First-principles data

InBPAs (Pmm2)
functional: DFT-PBEsol
mean density of states in a window of roughly ±0.4 eV centred on EF: 0.140 states/eV per atom

ScHf₄N₅ (R-3m, #166), neutral nitrogen-site vacancy (VN) (site 2 of 3), periodic cell with 30 atoms
functional: DFT-r2SCAN
mean density of states in a window of roughly ±0.4 eV centred on EF: 0.275 states/eV per atom

NiSe (P6₃/m, #176)
functional: DFT-r2SCAN
mean density of states in a window of roughly ±0.4 eV centred on EF: 0.669 states/eV per atom

RuAl₆ (Cmcm, #63), chromium atom occupying a ruthenium lattice site (CrRu), 1 of 4 replaced
functional: DFT-r2SCAN
mean density of states in a window of roughly ±0.4 eV centred on EF: 0.262 states/eV per atom

ZrV₃C₄ (R-3m, #166), neutral vanadium-site vacancy (v_V) (site 1 of 2), periodic cell with 32 atoms
functional: DFT-HSE06
mean density of states in a window of roughly ±0.4 eV centred on EF: 0.298 states/eV per atom

ZrMnGe₂ (P4/nmm, #129)
functional: HISS
mean density of states in a window of roughly ±0.4 eV centred on EF: 0.307 states/eV per atom
spin polarisation near the Fermi level: 0.18 %
highest spin magnetic moment among all atomic sites: 4.267 μB

Ti₂MoCo₉ (R3m, #160), neutral cobalt-site vacancy (VCo) (site 1 of 3), periodic cell with 36 atoms
functional: DFT-r2SCAN
mean density of states in a window of roughly ±0.4 eV centred on EF: 1.050 states/eV per atom

Sr3Ca2Sb3 (P63/mcm)
functional: DFT-PBEsol
mean density of states in a window of roughly ±0.4 eV centred on EF: 0.350 states/eV per atom

NiIn₂ (Fddd, #70)
functional: DFT-PBEsol
mean density of states in a window of roughly ±0.4 eV centred on EF: 0.447 states/eV per atom

MnFeB₈ (P2/m, #10)
functional: TPSS
mean density of states in a window of roughly ±0.4 eV centred on EF: 0.234 states/eV per atom
spin polarisation near the Fermi level: -8.75 %
highest spin magnetic moment among all atomic sites: 0.551 μB

Ti₂Ir₂Au (P4/mbm, #127), neutral native iridium interstitial (Irᵢ), periodic cell with 30 atoms
functional: DFT-r2SCAN
mean density of states in a window of roughly ±0.4 eV centred on EF: 0.525 states/eV per atom

AgCuAl₃ (P-3m1, #164), indium atom occupying a silver lattice site (InAg), 1 of 8 replaced
functional: DFT-r2SCAN
mean density of states in a window of roughly ±0.4 eV centred on EF: 0.294 states/eV per atom

TiTa₄NbC₆ (P3m1, #156)
functional: r²SCAN+rVV10
mean density of states in a window of roughly ±0.4 eV centred on EF: 0.309 states/eV per atom

AgCuAl₆ (Fm-3m, #225), neutral oxygen interstitial defect (Oᵢ), periodic cell with 32 atoms
functional: DFT-r2SCAN
mean density of states in a window of roughly ±0.4 eV centred on EF: 0.338 states/eV per atom

Heusler-type Mn₃Si, copper atom occupying a manganese lattice site (CuMn) (next to 8 Mn), 1 of 24 replaced
functional: DFT-r2SCAN
remark: doubtful
mean density of states in a window of roughly ±0.4 eV centred on EF: 0.702 states/eV per atom
spin polarisation near the Fermi level: -5.40 %
net magnetic moment of the simulation cell (spin only): 18.05 μB
highest spin magnetic moment among all atomic sites: 3.644 μB

TiNbPdZn (P4mm, #99), neutral zinc-site vacancy (VZn), periodic cell with 32 atoms
functional: DFT-HSE06
mean density of states in a window of roughly ±0.4 eV centred on EF: 0.569 states/eV per atom